[r2SCAN+rVV10] SiO2(101) (α-cristobalite, single SiOH: 4.9 nm⁻²), O atom (in C3H9AlNO; bonded to C and Al; accepting an H bond from O) of the adsorbed product of the step O-AlMe(OiPr)* + NH3 → O-Al(NH2)(OiPr)* + CH4 (earlier: AlMe2(OiPr) monomer binds at O-H and loses Me as CH4), surface coverage 0.61 nm⁻² (remark: the product may have lower forms): bond length O-C = 1.42 Å, bond length O-Al = 1.72 Å, hydrogen-bond length from H to its acceptor (accepted from O) = 1.78 Å, height above the adsorbate-free surface's top heavy atom = 1.4 Å